First-principles data

Formula & Symmetry & Functional & Shear modulus (Hill average) [GPa] & Young's modulus (Hill average) [GPa] & Elastic constant C11 [GPa] & Elastic constant C12 [GPa] & Elastic constant C13 [GPa] & Elastic constant C33 [GPa] \\
\hline
Sr$_3$Ga$_3$Si$_2$TaO$_{14}$ & P321 & SevenNet-l3i5+D3(BJ) (machine-learned potential) & 45.47 & 118.5 & 146.7 & 65.32 & 74.23 & 189.1 \\